Calculated properties

[r²SCAN] η-carbide W4Co2C: magnetization M = 0.27 μ_B/atom
[r²SCAN] Co2Sn3 in R-3c: cobalt 3d occupation number per atom = 8.0, centroid of the occupied Co 3d PDOS (E_F = 0) = -1.79 eV, tin 5s occupation number per atom = 1.6, centroid of the occupied Sn 5s PDOS (E_F = 0) = -7.23 eV, tin 5p occupation number per atom = 2.6, centroid of the occupied Sn 5p PDOS (E_F = 0) = -3.12 eV